DFT results

* zinc-blende AsGa: PBEsol conduction-band effective mass 0.03 m_e; vs lab value: electron mass 0.067 m_e (bulk)
* BiNa2S3SbTe in Cm, 1/1 superlattice: PBE conduction-band effective mass 0.22 m_e
* ordered SrSe0.5S0.5 in P4/nmm, 4/4 superlattice: PBE (remark: doubtful) conduction-band effective mass 0.42 m_e
* CdMgSe4Zn2 in P3m1: PBE+D3(BJ) conduction-band effective mass 0.11 m_e
* tetragonal BaO2 in I4/mmm: r2SCAN conduction-band effective mass 0.57 m_e
* ordered Hg0.5Zn0.5S in P63mc: PBEsol conduction-band effective mass 0.06 m_e
* Pb2SSe in P3m1: PBE conduction-band effective mass 0.20 m_e
* O3ScY in P3m1, 1/1 superlattice: PBEsol conduction-band effective mass 0.95 m_e
* As2FeGaO6 in R3m: LDA (remark: not the ground state) conduction-band effective mass 2.04 m_e
* ordered MoS0.5Se1.5 in P3m1: r2SCAN+rVV10 conduction-band effective mass 0.54 m_e
* anti-K2NiF4-type Ca4OP2: PW91 conduction-band effective mass 0.27 m_e
* IIn in Cmcm: LDA conduction-band effective mass 0.18 m_e
* ordered Sr0.5Ca0.5H2 in P4/mmm, 1/1 superlattice: r2SCAN+D3(BJ) conduction-band effective mass 0.53 m_e
* Br6CdCs2Pb in P4/mmm, 2/2 superlattice: r2SCAN conduction-band effective mass 0.34 m_e
* HfPd2Sn2Zr in P-4m2, 1/1 superlattice: PBEsol (remark: doubtful) conduction-band effective mass 0.51 m_e
* In2MgN6Si2Zn in P1, 1/1 superlattice: r2SCAN conduction-band effective mass 0.27 m_e